Computed values

A C atom (bonded to 2 O and C) of intact adsorbed EtCOOH on adsorbate-free Ge(100) with buckled Ge-Ge dimers in a p(2×2) arrangement (surface coverage 0.78 nm⁻²) was studied in r2SCAN ΔSCF on r2SCAN+rVV10 geometries (remark: not checked against measurements; less sure, as electrons probably drifted into a level that the hole pulls down), where its ΔBE(C 1s) relative to the C bonded to 2 O and C in gaseous propanoic acid equals -1.77 eV and its final-state (screening) part of the C 1s shift (relative to C bonded to 2 O and C in gaseous EtCOOH) equals -3.66 eV.

Within DFT (r2SCAN), an O atom (bonded to 4 In; 3.45 Å from the defect) at an O vacancy (charge 0; the missing O was bonded to 4 In; nearest metals In at 1.7 Å, In at 2.0 Å, In at 2.3 Å, In at 2.7 Å and In at 3.4 Å) in amorphous In2O3 (remark: not checked against measurements; a learned potential made the glass; with the core hole its sign may differ) is found to have an initial-state O 1s core-level shift (CLS) from the mean O binding energy in the defect-free film of -0.06 eV and an O 1s binding energy shift in the initial-state approximation, relative to the same atom without the defect of -0.07 eV.

The (3 3 -1) face of Ir (Fm-3m, #225) (stepped surface with (110) terraces, unreconstructed) was studied in LDA on rescaled PBEsol geometries (remark: not checked against measurements), where its WF equals 5.40 eV.

The etch step (*Ge)(*Si)(*SiCl)SiCl + Cl(g) → (*Si)(*SiCl)SiCl2 + *Ge• (Cl• breaking the Si-Ge back bond, from the Si side; Ge in place of one of the site's Si neighbours) on (2×1) Si(100) with Cl on every dimer atom, one each (simulation cell with a 1.18 nm² cross-section parallel to the surface) was studied in r2SCAN+rVV10 (remark: without the halogen atom's spin-orbit coupling), where its zero-point correction to the adsorption energy before reaction equals 0.01 eV.

interstitial H near the interface of amorphous Al2O3 on bixbyite In2O3(001) (0.6 Å into the amorphous Al2O3 from interface 2, bonded to 1 O at charge +1, bonded to 2 Al at charge -1) was studied in DFT (r2SCAN) (remark: one site in one model; its depth differs with its charge; the same calculation in HSE06 missed its lab check), where its effective correlation energy U for defect charge q = 0 equals -3.35 eV.

gaseous Hf(OH) (name: hydroxohafnium) was studied in binary-encounter-Bethe (BEB) theory on G0W0 levels//ωB97X-D3(BJ) (remark: not checked against measurements), where its peak electron-impact total ionization cross section (TICS) equals 8.99 Å² and its E(σ_max) for electron-impact ionization equals 53 eV.

Within r2SCAN with HSE06 band edges, gold substituting for zirconium in ZrSiO4 (I4_1/amd, #141) (under the most favourable growth conditions for the dopant, Δμ_Au = 0 eV and Δμ_Zr = -9.29 eV relative to the elemental phases) (remark: not checked against measurements) is found to have a defect formation energy at the valence band maximum (q = +3) of 4.33 eV, a defect formation energy at the valence band maximum (q = +2) of 4.74 eV, a defect formation energy at the valence band maximum (q = +1) of 4.79 eV, a defect formation energy at the valence band maximum (q = 0) of 5.72 eV, a defect formation energy at the valence band maximum (q = -1) of 7.56 eV and a defect formation energy at the valence band maximum (q = -2) of 10.40 eV.

Within binary-encounter-Bethe (BEB) theory on Hartree-Fock orbitals with an ωB97M-V threshold, gaseous B(iPr)3 (name: triisopropylborane) (remark: this method missed its lab check) is found to have a peak electron-impact total ionization cross section (TICS) of 26.4 Å².